Computed values

[revPBE+D3] tongbaite (Cr3C2): formation energy per atom = -0.17 eV atom⁻¹ [observed: formation enthalpy = -87.8 kJ/mol (orthorhombic, 298 K)]
[PET-MAD (a learned potential that was trained on r2SCAN), at its own relaxed structure and not DFT's] phenakite-type BeLi2F4: formation energy per atom = -3.35 eV atom⁻¹ [observed: formation enthalpy = -2272.7 kJ/mol (hexagonal, 298 K)]